Simulation summary

PET-MAD-S 1.6 (machine-learned potential) run on In2AlAs3 [I4/mmm] finished: elastic constant C44 = 29.10 GPa, Poisson's ratio (Hill average) = 0.272, longitudinal speed of sound in a polycrystal = 4.393 km/s, transverse speed of sound in a polycrystal = 2.458 km/s, elastic Debye temperature = 293.2 K
DFT (PBEsol) run on orthorhombic CdAg2SiTe4 [Aem2] (remark: doubtful: it relaxed to a cell whose proportions differ from the given one's by over 8%) finished: energy relative to the I-42m order = 61.22 meV/atom
LDA (VWN) run on orthorhombic Si5Ge2Sn3 [Imm2] finished: density of states within about 0.2 eV of the Fermi level = 0.043 states/eV per atom
hybrid DFT (HSE06) run on cubic TaYMgCaO6 [F-43m] finished: density = 5.985 g/cm³, mean distance to the nearest neighbour = 2.111 Å, lattice constant a = 7.816 Å, mean distance from the Ca site to its 12 nearest neighbours = 2.763 Å
DFT (PBEsol) run on orthorhombic PtLi2Sr [Cmcm] finished: calculated band gap = 0.00 eV
SevenNet-l3i5 (machine-learned potential) run on tetragonal Hg5SeTe4 [I-4m2] finished: elastic constant C44 = 17.50 GPa, Poisson's ratio (Hill average) = 0.348, longitudinal speed of sound in a polycrystal = 2.629 km/s, transverse speed of sound in a polycrystal = 1.271 km/s, elastic Debye temperature = 129.2 K
r²SCAN+D3(BJ) run on triclinic RuN4 [P-1] finished: energy of formation = 0.54 eV per atom
DFT (PBEsol) run on Ge3Sn2SeTe4 [Imm2] finished: volume = 27.3 Å³ per atom
DFT (r2SCAN) run on rhombohedral SbAlO3 [R3m] finished: volume = 11.3 Å³ per atom
PBEsol+DMFT run on YFeGa [P4/nmm], -2% biaxial strain in the (110) plane finished: largest lasting moment of a d shell in the paramagnet = 0.456 μB, largest instantaneous moment of a d shell = 1.804 μB, mass enhancement of the quasiparticles = 1.366
rev-vdW-DF2 run on rhombohedral SiNH6F [R3m], at 2 GPa finished: onset of strong absorption (10 per μm) = 6.458 eV, reflectance at 589 nm = 6.203 %, refractive index at 589 nm = 1.663, extinction coefficient at 589 nm = 0.000, refractive index at 193 nm = 2.196, extinction coefficient at 193 nm = 0.140
DFT (PBEsol) run on TiMnIrPd [P42/mmc] finished: lowest optical phonon at the zone centre (negative if imaginary) = 97.63 cm⁻¹
PET-OMat-S (machine-learned potential) run on Fe2AlGe [I4/mmm] finished: energy of formation = -0.22 eV per atom
evGW0@r²SCAN run on KLi2InF6 [R-3] finished: calculated band gap = 10.33 eV
PET-OMat-S+D3(BJ) (machine-learned potential) run on hexagonal xenon [P6_3/mmc] finished: volume = 63.1 Å³ per atom
DFT (PBEsol) run on La3Ni2Ge2 [Immm] finished: energy of formation = -0.65 eV per atom